Calculated properties

With HSE06, we obtain for Cr3Au (Cmmm) (remark: not the ground state; doubtful) a formation energy per atom of 1.16 eV per atom.